First-principles data

| Crystal | Space group | Case | Functional | Density of states N(E) averaged over approximately E_F ± 0.2 eV [states/eV per atom] |
|---|---|---|---|---|
| YZrZn2 | - | (110) film, about 7 Å thick (on the ordered crystal's own axes) | PBEsol | 1.161 |
| Sr5Si4 | C2/m, No. 12 | (0 1 0) slab, 9.6 Å slab | LDA | 0.573 |